DFT results

- [CeF₃(H₂O)₅]⁺(aq), CN 8 dodecahedron, mult. = 1: B3LYP-D4/C-PCM with 12 explicit outer waters mean length of the Ce–F bonds 2.136 Å, mean cerium–oxygen distance for inner-sphere water ligands 2.542 Å, number of hydrogen bonds donated to outer-sphere water molecules 10, number of H-bonds accepted from outer-shell waters 4